Q: What does r2SCAN with HSE06 band edges give for Pt2Si on InAs(110) (remark: this method failed a lab check: a barrier's change between two contacts on one III–V crystal; this method failed a lab check: a barrier's change between two nitrides or other such compounds on Si or Ge)?
A: The n-type SBH is -0.54 eV and the p-type SBH is 0.79 eV.

Task: estimate the a dielectric-dependent hybrid + spin-orbit coupling result for the Sr0.5Ca0.5SnO3/YScO3 heterojunction, pseudomorphic on KTaO3(001) (remark: this method failed a lab check: barrier for electrons).
Answer: conduction band discontinuity ΔE_c (positive if higher in YScO3) 2.712 eV

Task: estimate the r2SCAN result for TiCu on β-Ga2O3(010).
Answer: γ_int -2.26 J m-2

Q: What does r2SCAN+rVV10 with HSE06 band edges give for a Mg2SiO4(010)/AlF3(01-12) heterostructure?
A: The valence band discontinuity ΔE_v (positive if higher in Mg2SiO4) is 3.22 eV and the conduction band discontinuity ΔE_c (positive if higher in Mg2SiO4) is -0.75 eV.